Within r2SCAN, a Cu4SSe5(021) slab (Pmmn) is found to have a vacuum work function of 5.28 eV.

The (111) surface of LaN2 (C2/c) was studied in r2SCAN, where its vacuum work function equals 2.56 eV.